{"formula": "Sc₂HfSiO₇", "sg": "Cm", "xc": "SevenNet-l3i5 (machine-learned potential)", "remark": "without LO-TO splitting", "highest zone-center phonon frequency [cm-1]": 1005}
{"formula": "In₂GaP₃", "sg": "Imm2", "case": "+0.8% uniaxial deformation along [010]", "xc": "PET-OMAD-S (machine-learned potential)", "remark": "without LO-TO splitting", "highest zone-center phonon frequency [cm-1]": 352}
{"formula": "CdZnSn₂O₆", "sg": "R3", "xc": "MACE-MPA-0 (machine-learned potential)", "remark": "without LO-TO splitting", "highest zone-center phonon frequency [cm-1]": 585}
{"formula": "WNbS₂Te₂", "case": "2D slab", "xc": "PET-OMat-S (machine-learned potential)", "remark": "without LO-TO splitting", "highest zone-center phonon frequency [cm-1]": 357}